Simulation summary

SiMe3F adsorbed on Ir(111), with a quarter layer of O in fcc hollows (2×2), coverage 0.98 per nm², intact; r²SCAN+rVV10; shortest bond from adsorbate F to surface Ir: 2.36 Å; largest change in Si-F bond length on adsorption: 0.040 Å